DFT results

According to PBEsol, ordered InP0.6As0.4 (I-4m2, No. 119) has an isotropic shear modulus μ (Hill approximation) of 29.81 GPa, an isotropic Young's modulus in the Voigt–Reuss–Hill (VRH) scheme of 77.07 GPa, an elastic tensor component C11 of 108.7 GPa, an elastic tensor component C12 of 28.32 GPa and an elastic tensor component C13 of 49.00 GPa.
According to PBEsol, Ba6Se3TeS2 (C2/m, No. 12) has a volume of 35 Å3/atom.